First-principles data

Zn + In system (two neutral atoms in free space), head-on approach along the lowest potential curve found, at the stated c.m. energy by scalar-relativistic MP2 (remark: not checked against measurements) => distance of closest approach at 1 eV 2.125 angstrom, distance of closest approach at 3 eV 1.916 angstrom, distance of closest approach at 10 eV 1.642 angstrom, distance of closest approach at 30 eV 1.380 angstrom, distance of closest approach at 100 eV 1.111 angstrom, distance of closest approach at 300 eV 0.874 angstrom
CF3CO⁻ + H dissociation channel of electron attachment to an isolated CF3CHO molecule, parent molecule: trifluoroacetaldehyde by ωB97M-V//ωB97X-D3(BJ) (remark: not checked against measurements) => thermochemical onset at 0 K 2.29 eV
oxidative attack of H2O2 on the Si–Ge bond of the Si(GeH3)2F–GeH3 cluster model of SiGe in water, 3 extra explicit H2O, [etchant] = 1 M, multistep oxidation pathway by ωB97M-V/SMD//B3LYP-D4 (remark: this method missed its lab check; ωB97M-V's barriers for Ge and SiGe are far above those from measured etch rates) => electronic part (gas phase) of the Gibbs activation barrier at 25 °C 45.6 kJ mol⁻¹, implicit solvation contribution to the free energy barrier at 25 °C -7.6 kJ mol⁻¹, ZPE correction to the activation free energy at 25 °C -1.8 kJ mol⁻¹, thermal enthalpy contribution to ΔG‡ at 25 °C 0.3 kJ mol⁻¹, activation entropy term −TΔS‡ at 25 °C 52.8 kJ mol⁻¹
alpha-cristobalite SiO2 (101) surface, single silanol coverage 4.9 /nm², reaction O-Si(OEt)3* + H2O → O-Si(OH)(OEt)2* + EtOH (co-reactant's ligand exchange; following O-H* + Si(OEt)4 → O-Si(OEt)3* + EtOH; the grafted Si is bonded to one O of the surface), slab model with a 1.63 nm² lateral cell by rev-vdW-DF2//r2SCAN+rVV10 (remark: r2SCAN+rVV10 missed its lab check on barriers; a higher saddle may lie on the way; the saddle covers only part of the step) => activation barrier relative to the adsorbed state 1.26 eV, apparent activation energy (TS relative to the separated reactants) 0.56 eV, Ea,rev (from adsorbed products) 0.55 eV
Al2O3(0001) (α phase, clean surface), surface O atom (bonded to 2 Al, and to W of the adsorbate; 0.6 Å above the adsorbate-free surface's top heavy atom) beside intact adsorbed WF6, adsorption density 0.73 nm⁻² by HSE06 ΔSCF on r2SCAN+rVV10 geometries (remark: its lab check passed, but had no case like this; partly dissociated, with a bond stretched by over 18%; at best metastable, as a reacted form is lower; a bond of the surface opens; less sure, as electrons probably drifted into a level that the hole pulls down) => O 1s XPS binding energy referred to the vacuum level of the surface before adsorption and calibrated to a single measured peak 537.25 eV, EB(O 1s) − EB(substrate O 1s) 2.02 eV
the aqueous cleavage of the Si-O bond of Si(NH2)3-OSiH3 (a cluster model of silicon oxynitride) by HF with H3O⁺, 3 further explicit waters, etchant at 1 mol/L, its parts already together, associative path by PBE0-D3(BJ)/SMD//B3LYP-D4 (remark: this method missed its lab check; the change with temperature is unreliable; probably overstates the barrier, as another protonated group would leave first) => log10(k_Eyring/s⁻¹) per bond at 80 °C with 1 mol/L pre-associated etchant -2.0
gaseous benzene (C6H6), C atom (bonded to H and 2 C; one of 6 alike), isolated gas-phase molecule by HSE06 ΔSCF on r2SCAN+rVV10 geometries => carbon 1s ionisation energy referred to the vacuum level and calibrated against one measured line 290.36 eV, C 1s binding energy shift relative to C bonded to 4 H in gas-phase CH4 -0.48 eV
gaseous NH2OH, name: hydroxylamine by ωB97M-V without VV10//ωB97X-D3(BJ) => molecular dipole moment 0.58 D, mean electronic polarisability at zero frequency 2.75 Å3
amorphous phase of InGaZnO4 (3 K/ps quench), O atom (bonded to 3 In and 1 Zn at 2.06 to 2.29 Å), undefected host, quenched structure no. 8 by HSE06 on r2SCAN geometries (remark: such values missed their lab check; a learned potential made the glass) => ¹⁷O NMR quadrupolar coupling parameter C_Q 5.11 MHz
Ti(HBr)(NH2)Br2* formation from Ti(NH3)Br3* on N/Ti-terminated TiN(100) by harmonic transition-state theory on RPBE//rev-vdW-DF2 (remark: further bonds break past the saddle) => log10 of the forward rate constant in s⁻¹ at 200 °C -2.2, log10 of the forward rate constant in s⁻¹ at 300 °C 0.5, log10 of the forward rate constant in s⁻¹ at 400 °C 2.4, log10(k_−1/s⁻¹), reverse step, T = 300 °C 10.3
the reaction IrCl3* + BH2* → IrCl2* + BH2Cl* on Ir(111) by harmonic transition-state theory on RPBE//rev-vdW-DF2 (remark: only an estimate, as no saddle converged; further bonds break past the saddle) => log10 of the forward rate constant in s⁻¹ at 200 °C, per site at unit coverages 4.9, log10 of the forward rate constant in s⁻¹ at 300 °C, per site at unit coverages 6.3, log10 of the forward rate constant in s⁻¹ at 400 °C, per site at unit coverages 7.3
copper (Cu) in Fm-3m, No. 225, cleavage along a (111) plane doped with Mg at Cu sites, Γ_Mg = 4.52 nm⁻² (1 per 4 primitive 2D cells), cell charge q = 0, cleaved between atomic planes spaced by 2.06 Å by r2SCAN+rVV10 on r2SCAN geometries (remark: not checked against measurements) => energy per unit cross-sectional area to cleave into two relaxed surfaces 3.18 J/m²
MoOBr adsorbed on Mo(110) by detailed balance with unit sticking on r2SCAN+rVV10//rev-vdW-DF2 (remark: the same calculation in rev-vdW-DF2 missed its lab check on binding energies) => log₁₀ of the desorption rate coefficient in s⁻¹ at 200 °C -45.5, log₁₀ of the desorption rate coefficient in s⁻¹ at 300 °C -34.3, log₁₀ of the desorption rate coefficient in s⁻¹ at 400 °C -26.5
decomposition of adsorbed cyclo[CH(SiCl2)CHCHCHCH] into the adsorbates cyclo[CH(SiCl)CHCHCHCH] and Cl on ScSi(010) terminated by Sc and Si (unit cell with c < a < b) by r2SCAN+rVV10//rev-vdW-DF2 (remark: the same calculation in rev-vdW-DF2 missed its lab check; the program warned about an electronic state; the saddle is mainly another motion than the bond's breaking; further bonds break past the saddle) => intrinsic activation energy of the surface step, from the adsorbed reactant 0.51 eV
arsenic(III) selenide (As2Se3) in C2/m, No. 12, point defect Ru_i by r2SCAN+rVV10 with HSE06 band edges (remark: a lower state may be missing; a charge may not be stable; the guest may have taken a host atom's site; a further charge may be stable; this method missed its lab check) => maximum stable charge state, q_max 3 e
adlayer of dmap on Si-terminated NiSi2(111), 1.54 nm² cell, dmap: 1-dimethylamino-2-propoxide by r2SCAN+rVV10//rev-vdW-DF2 (remark: not checked against measurements) => average formation energy ΔE_form per adsorbed species at 4.6 adsorbates/nm², with gaseous CH4, H2O, NH3 and H2 as references 4.00 eV
gas-phase dissociative electron attachment e⁻ + SeH(SMe) → SeH + SMe⁻ by PBE0-D3(BJ)//ωB97X-D3(BJ) (remark: not checked against measurements) => thermochemical onset at 0 K 0.67 eV
clean RuAl(110) slab, surface Al atom (bonded to 6 Ru and 3 Al, and to In of the adsorbate; level with the adsorbate-free surface's top heavy atom; one of 2 alike) beside reacted InMe3 (split into CH3In (on Al and Ru) and 2 × CH3 (on Al and Ru)), adsorption density 1.00 nm⁻² by RPBE ΔSCF on r2SCAN+rVV10 geometries (remark: its lab check passed, but had no case like this; its calibration, in a metal, may not carry over; other products may be lower) => Al 2p3/2 binding energy (referenced to the Fermi level, calibrated to one measured line) 71.97 eV
platinum dialuminide (PtAl2) in Fm-3m, No. 225, O at a vacancy trap on the Pt sublattice, O neighboring 3 Al, incl. Pt vacancy formation, μ_O from O2(g), μ_Pt from pure Pt by RPBE on rescaled r2SCAN geometries (remark: not checked against measurements) => solution energy without ZPE correction 0.09 eV, impurity solution energy after r2SCAN zero-point correction 0.11 eV
bare Co(0001), reaction Hf(NMe2)4 → Hf(NMe2)3* + NMe2* (Hf(NMe2)4 = tetrakis(dimethylamido)hafnium) at a full inhibitor layer of acetylacetone (enol) (bound by Hacac → C5H7O2* + ½ H2; 2.7 per nm²), less one molecule per cell,, 1.47 nm² cell, gas at 10 Pa by transition-state theory on r2SCAN+rVV10 (remark: not checked against measurements; an unconfirmed saddle; the inhibitors move aside, over an unknown barrier; the product can fall back, so it assumes a further step that takes 1 s; with estimated vibrations) => log10 of the net rate per site in s⁻¹ at 150 °C, for this reaction in the absence of competing ones -9.8, log10 of the net rate per site in s⁻¹ at 250 °C, for this reaction in the absence of competing ones -11.5, log10 of the net rate per site in s⁻¹ at 350 °C, for this reaction in the absence of competing ones -12.6
the aqueous conversion of [Fe(C4H4O6)(H2O)3] (octahedral, quintet, ligand bound by 1 alcohol OH and 2 carboxyl O, protonated at alcohol O and coordinated alcohol O) to [Fe(C4H4O6)(H2O)4] (octahedral, quintet, ligand bound by 2 carboxyl O, protonated at alcohol O ×2), balanced by liquid water; ligand, in any protonation state: L-tartrate by r2SCAN-D4/SMD//B3LYP-D4 with no outer waters (remark: not checked against measurements) => standard Gibbs energy change (ΔG°, 25 °C) 3.2 kJ mol⁻¹
aqueous equilibrium [AgI2]⁻ + I⁻ ⇌ [AgI3]²⁻ by r2SCAN-D4/SMD//B3LYP-D4 with no outer waters (remark: the same calculation in ωB97M-V/SMD missed its lab check; the method's mean absolute error on like measurements is 8.8 log units) => binding constant expressed as log10 K at 25 °C 1.0
gas-phase reaction MoI3 + SiH4 → MoHI2 + SiH3I by PBE0-D3(BJ) (remark: not checked against measurements) => ΔH_rxn at 298 K 88.5 kJ mol⁻¹, reaction entropy ΔSr (298 K, 1 bar) 40 J/(mol K)
amorphous SiOCN with 11% H (modelled as Si40O40N18C10H14), reaction Si-O + H2O → Si-OH + H-O of one molecule with one Si-O bond, at one 1.68 Å bond picked for a low transition state, with the attacked Si bonded to 2 O and 2 C, and the leaving O to 2 Si at an angle of 133° to the bond by rev-vdW-DF2 on r2SCAN+rVV10 geometries (remark: not checked against measurements; the glass is a bond-switching model) => energy of the unreacted molecule adjacent to the bond vs. the isolated molecule and guest-free glass -0.18 eV
aminated m-HfO2(001) (3.8 bridging NH2, 3.8 bridging OH per nm²) with adsorbed HfCl4, non-dissociative adsorption, θ = 0.95 nm⁻² by rev-vdW-DF2//r2SCAN+rVV10 (remark: not checked against measurements; the surface is metastable, as it has a lower form) => adsorption energy, negative when adsorption is favourable -1.94 eV
Aurivillius-phase SBT in Cmc21, No. 36, point defect Ca_Sr, Δμi = 0 for all elements, relative to the elemental phases by r2SCAN with HSE06 band edges (remark: not checked against measurements) => formation energy for EF in the middle of the band gap 0.11 eV, equilibrium charge state for a mid-gap Fermi level 0.00 e
gaseous Ir(NH2NH)F5 by r2SCAN-D4//ωB97X-D3(BJ) (remark: spin-contaminated; strong spin-orbit coupling is left out) => energy of the quartet relative to the doublet 57.3 kJ/mol
amorphous indium gallium oxide with an atomic In:Ga ratio of 1:1, In atom (bonded to 6 O; 3.71 Å from the defect) at an O vacancy holding two H (charge +2; as one H on metal and a hydroxyl; the missing O was bonded to 2 In and 1 Ga; nearest metals Ga at 1.9 Å, In at 2.3 Å, In at 2.3 Å, Ga at 3.6 Å and In at 3.7 Å) by LAK on r2SCAN geometries (remark: such values missed their lab check, which had only other elements; a learned potential made the glass) => ¹¹⁵In quadrupolar coupling constant C_Q -140 MHz
fourth transition state in the aqueous cleavage of the Si-N bond of Si(NH2)2F-N(SiH3)2 (a cluster model of silicon nitride) by H3PO4, 3 further explicit waters, etchant at 1 mol/L, associative path; at this point: H transfer by B3LYP-D4/C-PCM => interatomic distance r(Si-N) for the bond to the departing group 1.809 angstrom, imaginary frequency (absolute value) 723 1/cm
Ti3B4 in Immm, No. 71 by rev-vdW-DF2 => nearest-neighbour B-B distance 1.764 angstrom, minimum B-Ti distance 2.323 angstrom, nearest-neighbour Ti-Ti distance 2.839 angstrom
gas-phase reaction Bi(OEt)3 → BiH(OEt)2 + MeCHO by transition-state theory on ωB97M(2)//PBE0-D3(BJ) (remark: not checked against measurements) => decadic logarithm of k∞ in s⁻¹ at a temperature of 200 °C -5.3, decadic logarithm of k∞ in s⁻¹ at a temperature of 300 °C -2.1, decadic logarithm of k∞ in s⁻¹ at a temperature of 400 °C 0.1
an extra Sr atom in organosilicate glass (SiCOH) with CH2 as a quarter of its bridges, charge +1, Fermi level at mid-gap, mean over cells' lowest sites by PBEsol on r2SCAN geometries (remark: not checked against measurements; the glass is a bond-switching model) => E_sol (ref. bulk Sr) -0.14 eV, incorporation energy relative to an isolated Sr atom -1.95 eV